1. initially clean amorphous InGaZnO₄ after adsorption of 12.0 HCl/nm², 1.16 nm² cell: r²SCAN+rVV10 (remark: a rebuilt layer, which a real surface needn't reach; from a provisional projection; one patch of a glass that a learned potential made) Cl-In ICOHP (avg.), added Cl attached to 1 In -5.43 eV, avg. Cl-In bond order from ICOBI, added Cl on 1 In 0.78
2. hydroxylated bixbyite In2O3(111), with 3.4 bridging OH per nm², after adsorbing 0.6 HCl per nm², 1.78 nm² cell: r²SCAN+rVV10 (remark: a rebuilt layer, which a real surface needn't reach; from a provisional projection) Cl-In ICOHP (avg.), added Cl attached to 2 In -2.70 eV, avg. Cl-In bond order from ICOBI, added Cl on 2 In 0.38